| Compound | Space group | System | Theory | Result |
|---|---|---|---|---|
| NbNBr | Pmn2₁ | - | r2SCAN+D3(BJ) | density of states N(E) averaged over approximately E_F ± 0.2 eV 0.420 states/eV per atom |
| ZrTaNbN₃ | C2/c | under uniaxial strain of -0.5% in the [001] direction | PBE | longest center-to-vertex distance in the Nb coordination polyhedron 2.330 Å; average transverse strain 0.156 % |